First-principles data

Cu16Zn7Sn8VS32 (space group P1)
functional: r²SCAN
remark: the magnetic order is undecided
net spin moment: 0.0 μ_B/atom

Ga3Cu2Th (space group P6/mmm)
functional: r²SCAN
net spin moment: 0.0 μ_B/atom

Zn5Fe4 (space group I4/mmm)
functional: r²SCAN
net spin moment: 1.2 μ_B/atom

CrCuSbO6 (space group P42nm)
functional: r2SCAN+U
net spin moment: 0.0 μ_B/atom

RuInSr2O6 (space group C2/m)
functional: r²SCAN
net spin moment: 0.0 μ_B/atom

MgBaO2 (space group Cmcm)
functional: r²SCAN
net spin moment: 0.0 μ_B/atom

Al4RhLu2Si2 (space group I4/mmm)
functional: r²SCAN
net spin moment: 0.0 μ_B/atom

chalcopyrite-type CuPN2
functional: HSE
net spin moment: 0.0 μ_B/atom

TiLaSb3 (space group Pbcm)
functional: r2SCAN+rVV10
net spin moment: 0.0 μ_B/atom

IrP3O9 (space group P-1)
functional: HSE
net spin moment: 0.0 μ_B/atom

SrPb3S4 (space group Pm-3m)
functional: r2SCAN+rVV10
net spin moment: 0.0 μ_B/atom

PdSbAs (space group P213)
functional: r2SCAN+rVV10
net spin moment: 0.0 μ_B/atom